Calculated properties

Sr3TiGeO7 (I4mm, no. 107)
functional: HSE06
mass density: 5.495 g cm⁻³
mean nearest-neighbour (NN) spacing: 2.072 Å
a-axis lattice constant: 3.866 Å
cell parameter along the c axis: 20.03 Å
⟨d⟩ from the Ge site to its 6 NNs: 1.913 Å